{"compound": "FrUCl6", "space_group": "R-3m, No. 166", "method": "r²SCAN+U", "electron mass (in the ab plane) [m_e]": 12, "electron mass (along c) [m_e]": 6.0}
{"compound": "CaPt7Bi2P2", "space_group": "I4/mmm", "method": "r²SCAN", "interband ε2 (0.5 eV)": 67, "interband ε2 (0.75 eV)": 37, "interband ε2 (1 eV)": 42, "interband ε2 (1.25 eV)": 41, "interband ε2 (1.5 eV)": 34, "interband ε2 (2 eV)": 25}